DFT results

## NbCo4Al (space group F-43m), Cd substituting for Al, 1 in 4
MS0 results
remark: doubtful: it includes the strain energy of another functional's geometry
substitution energy: 1.4 eV